We ran r²SCAN+rVV10 on the ligand transfer F* + CCl4 → Cl* + CFCl3, which hands Cl to the added Zr atom (originally bonded to 6 F) on β-ZrF4(100) with one added ZrF4 unit (1.54 nm² cell) and found that its zero-point correction to the adsorption energy before reaction is 0.03 eV and its zero-point correction to the reaction energy (from the separated reactants to the separated products) is 0.03 eV.
When the reaction Sn-O-H* + SiMe3(NMe2) → Sn-O-SiMe3* + HNMe2 (next cycle's ligand exchange; following O-H* + SnCl4 → O-SnCl3* + HCl and then O-SnCl3* + H2O → O-SnCl2(OH)* + HCl and then O-SnCl2(OH)* + H2O → O-SnCl(OH)2* + HCl and then O-SnCl(OH)2* + H2O → O-Sn(OH)3* + HCl; the grafted Sn is bonded to one O and one OH of the surface) on SiO2(101) (α-cristobalite, 4.9 single silanols/nm²) (1.63 nm² cell) is calculated with r²SCAN+rVV10 (remark: includes a rearrangement of the surface; other bonds change too; the reference surface relaxed to a lower form; the starting fragment isn't quite the equation's), the zero-point correction to the adsorption energy before reaction is -0.07 eV.
When the reaction AsH3(g) + Cl* → AsH2* + HCl(g) (exchange with a surface group; the two bonds swap partners) at a surface Ge atom on chlorine-terminated Ge(001)-2×1 surface (2.56 nm² cell) is calculated with r²SCAN+rVV10, the zero-point correction to the adsorption energy before reaction is 0.02 eV and the zero-point correction to the reaction energy (from the separated reactants to the separated products) is -0.01 eV.
We ran r²SCAN+rVV10 on the reaction N-H* + AlCl3 → N-AlCl2* + HCl (first ligand exchange) on 2×1-reconstructed silicon (100) surface with each dimer capped by one NH2 and one H, every NH2 at the same end along the row (1.18 nm² cell) and found that its zero-point correction to the adsorption energy before reaction is 0.08 eV and its zero-point correction to the reaction energy (from the separated reactants to the separated products) is -0.07 eV.